We ran mBEEF on the point defect Sc_{Ta} in cubic TaC (substitution level 1/27) and found that its substitution energy is -1.29 eV.
We ran DFT (r2SCAN) on the point defect Pd_{Si} in Hf₂Si (space group I4/mcm) (12.5% Pd substitution) and found that its density of states within about 0.4 eV of the Fermi level is 0.581 states/eV per atom.
We ran DFT (r2SCAN) on Au₂Cu₁₃ (space group P1̄) and found that its lattice constant a is 5.759 Å, its lattice constant b is 5.820 Å, its lattice constant c is 6.358 Å, its density is 10.94 g/cm³, its mean distance to the nearest neighbour is 2.512 Å and its shortest distance between two atoms is 2.484 Å.
When a (100) slab of Na₃H₂I (thickness: approx. 9 Å, indexing: ordered cell, substitution: Ag for outermost Na) is calculated with MS1, the electron affinity is 3.19 eV.
We ran optB88-vdW on a neutral Ti vacancy (site 2 of 2) in Ti3VO8 (space group Immm) (36-atom cell) and found that its density of states within about 0.4 eV of the Fermi level is 0.258 states/eV per atom, its net spin moment of the cell is 0.000 μB and its largest spin moment on one atom is 0.000 μB.
We ran TM on the neutral point defect v_{Ag} (next to 9 Ag and 3 Au) in Au₃Ag₇Al (space group P3) (33 atoms per supercell, pure elements as reference) (remark: doubtful: it includes the strain energy of another functional's geometry) and found that its defect formation energy is 1.14 eV.
When GaAl3PAs3 (space group Pmm2) is calculated with PBEsol0, the theoretical widest gap near the Fermi level is 2.579 eV and the theoretical gap between filled and empty levels is 2.579 eV.
We ran DFT (r2SCAN) on Bi₃SbV₄O₁₆ (space group P2) (remark: doubtful: the cell and its end members may not have kept one structure) and found that its energy of mixing from BiVO4 and SbVO4 in the Pbcn structure is 0.714 meV/atom.
When NiPd₃Pt₄Bi₈ (space group P3̄m1) is calculated with PET-OMat-S (machine-learned potential), the elastic constant C44 is 28.89 GPa, the highest zone-centre vibration of the computed cell is 173.6 cm⁻¹, the energy of mixing from NiPtBi2 and PdPtBi2 in the P-3m1 structure is 7.292 meV/atom, the Poisson's ratio (Hill average) is 0.379, the longitudinal speed of sound in a polycrystal is 3.122 km/s and the transverse speed of sound in a polycrystal is 1.379 km/s.
When the neutral point defect v_{Pt} in Ta₄Pt (space group I4/m) (supercell size: 25 atoms) is calculated with DFT-PBEsol, the density of states within about 0.4 eV of the Fermi level is 0.814 states/eV per atom.
We ran SOGGA on Rb₂SiH₅F (space group I4mm) and found that its theoretical widest gap near the Fermi level is 2.654 eV and its theoretical gap between filled and empty levels is 2.654 eV.
When a neutral Ga vacancy (4-fold site) in Ca2Pd4Ga3Sn (space group P-4m2) (30-atom cell, from the pure elements) is calculated with hybrid DFT (HSE06) (remark: doubtful: it includes the strain energy of another functional's geometry), the defect formation energy is 1.36 eV.
When the (100) surface of Zr3GaO (space group Cmcm) (5.2 Å film) is calculated with DFT (r2SCAN), the surface energy is 1.90 J/m².
When Ag substituting for In in CuIn2Bi2 (space group C2/c) (1 in 12) is calculated with DFT-PBEsol, the lattice constant a is 6.447 Å, the lattice constant b is 12.04 Å, the lattice constant c is 6.307 Å, the mean distance from the doped site to its 9 nearest neighbours is 3.040 Å and the change in volume per atom is -1.041 %.
When the (112̄0) facet of Sc₂ZrN₂ (space group R3̄m) (film 9.6 angstroms in thickness) is calculated with hybrid DFT (HSE06), the density of states within about 0.2 eV of the Fermi level is 0.403 states/eV per atom.
When a neutral Sc-on-Pd antisite in ScPdGa5 (space group P4/mmm) (28-atom cell) is calculated with DFT-PBEsol, the density of states within about 0.4 eV of the Fermi level is 0.382 states/eV per atom.
When the (001) surface of Hf5NbRu6 (space group Immm) (20.3 Å film) is calculated with DFT (r2SCAN), the density of states within about 0.2 eV of the Fermi level is 0.426 states/eV per atom.
We ran DFT-PBEsol on MgNb₂S₄ (space group Pnnm) and found that its transverse speed of sound in a polycrystal is 3.605 km/s and its elastic Debye temperature is 456.9 K.
We ran vdW-DF-C09 on the (110) facet of FePd₃Cu (space group Cmcm) (film 7.6 angstroms in thickness) and found that its net moment is 0.83 μB per atom.
When the (001) facet of MoCo₂ (space group Cmcm) (film 10.2 angstroms in thickness) is calculated with hybrid DFT (HSE06) (remark: doubtful: it includes the strain energy of another functional's geometry), the surface energy is -0.06 J/m².
We ran DFT-PBEsol on the (010) surface of In2AlF6 (space group C2/m) (3.6 Å film) and found that its density of states within about 0.2 eV of the Fermi level is 0.071 states/eV per atom.
When the point defect Mn_{Ti} in TiPdSi (space group P6̄2m) (substitution level 1/9) is calculated with DFT (r2SCAN), the lattice constant a is 6.419 Å, the lattice constant c is 3.727 Å, the mean distance from the doped site to its 11 nearest neighbours is 2.803 Å and the change in volume per atom is -0.073 %.
When the (11-20) surface of Na2Ta2SeS3 (space group P3m1) (5.1 Å film) is calculated with DFT-PBEsol, the surface energy is 1.19 J/m².
We ran DFT (LDA) on a sheet of TaMoSe4 (space group Pm) (1 layer) and found that its density of states within about 0.2 eV of the Fermi level is 0.583 states/eV per atom.
When the point defect N_{O} in Zr₃Al₂O (space group P4₁32) (substitution level 1/4) is calculated with DFT-PBEsol, the density of states within about 0.4 eV of the Fermi level is 0.561 states/eV per atom.
We ran PBEsol+D3 on the (001) facet of Au₂Ag (space group I4/mmm) (film 6.1 angstroms in thickness) and found that its density of states within about 0.2 eV of the Fermi level is 0.325 states/eV per atom.
We ran PET-OMat-S (machine-learned potential) on NiAuIn₄ (space group P4/mmm) and found that its lowest optical phonon at the zone centre (negative if imaginary) is 68.76 cm⁻¹.
We ran DFT-PBEsol on the (100) surface of InGa4Al (space group C2/m) (13.5 Å film) and found that its mean distance to the nearest neighbour is 2.738 Å, its distance between the film's outermost nuclei is 12.07 Å and its shortest distance between two atoms is 2.650 Å.
We ran HISS on Pd₃In (space group P6₃/mmc) and found that its density of states within about 0.2 eV of the Fermi level is 0.277 states/eV per atom.
When the (112̄0) facet of CsScCdCl₆ (space group P312) (film 13.3 angstroms in thickness) is calculated with MS-PBEl, the theoretical band gap is 3.93 eV.
When Zn substituting for Al (14-fold site) in IrCuAl2 (space group Cmme) (1 in 24) is calculated with DFT-PBEsol (remark: doubtful), the substitution energy is 0.53 eV.
When the neutral point defect Ti_{Hf} (site 2 of 3) in Hf₅TiC₂N₄ (space group P3̄m1) (supercell size: 36 atoms) is calculated with HSEsol, the density of states within about 0.4 eV of the Fermi level is 0.199 states/eV per atom.